Calculations on HfMoTi₂O₈ (P422) with MACE-MPA-0 (machine-learned potential) (remark: without LO-TO splitting) yield a maximum zone-center phonon frequency (no LO-TO splitting) of 677 cm-1.

Calculations on rocksalt LiBr (under an applied pressure of 0.5 GPa) with DFT-PBEsol (remark: doubtful) yield a directionally averaged hole effective mass (harmonic mean) of 0.846 m_e.